| crystal | symmetry | method | result |
|---|---|---|---|
| tetragonal Pt₄ZrSc₅ | P4/mmm | DFT-r2SCAN | energy width ΔE of the hyperbolic window 0.00 eV; avg. Im ε_inter for λ from 800 to 2500 nm 36 |
| Cs2RbAlAs2 | Ibam | r²SCAN+rVV10 | Cs 5p orbital occupancy per atom 5.9; centre of gravity of the occupied Cs 5p states with respect to the top of the valence band -9.81 eV; Rb 4p orbital occupancy per atom 6.0; centre of gravity of the occupied Rb 4p states with respect to the top of the valence band -12.44 eV; Al 3p orbital occupancy per atom 1.9; As 4s orbital occupancy per atom 1.6 |
| FeNbN | P4/nmm | DFT-HSE06 | calculated band-gap energy 0.00 eV |
| tetragonal tungsten dioxydiiodide | P4/mmm | r²SCAN+rVV10 | principal component of the electric field gradient at the iodine site 27.8 ×10²¹ V/m²; ηQ(I) 0.00; magnitude of the I quadrupole coupling constant 463 MHz; highest pure quadrupole resonance frequency of iodine 139 MHz |